{"compound": "reaction Co(Cp)* → Co* + (Cp)* on Co(0001)", "method": "RPBE//rev-vdW-DF2", "remark": "this method puts whole depositions too far uphill", "reaction energy at infinite separation of the adsorbed species [eV]": 0.72}
{"compound": "phosphosilicate glass (P/Si molar ratio 0.125, simulated as Si32P4O74)", "system": "reaction Si-O + NH3 → Si-NH2 + H-O of one molecule with one Si-O bond, one bond chosen as representative, 1.62 Å long, coordination 4 O at the attacked Si and 2 Si at the leaving O, angle at that O 131°", "method": "r2SCAN on r2SCAN+rVV10 geometries", "remark": "the same calculation in r2SCAN+rVV10 missed its lab check on reaction energies; the glass is a bond-switching model", "energy of the product minus that of the free molecule plus the empty glass [eV]": 1.19}